First-principles data

rutile TiO2 with 1 Ca for Ti and 2 interstitial H in 8 formula units (lowest arrangement found, stress-free, space group Cm) was studied in DD-PBE0 on r²SCAN+rVV10 geometries (remark: not checked against measurements), where its calculated band gap equals 3.77 eV. rock-salt MgO with 2 Be for Mg in 16 formula units (one quasi-random cell, (111) film at -1% biaxial strain, space group P1) was studied in HSE06 on r²SCAN+rVV10 geometries (remark: not checked against measurements), where its calculated band gap equals 6.59 eV.